| compound | space group | functional | ⟨d⟩ from the Hf site to its 14 NNs [Å] |
|---|---|---|---|
| monoclinic HfNb5 | C2/m | DFT-r2SCAN | 3.082 |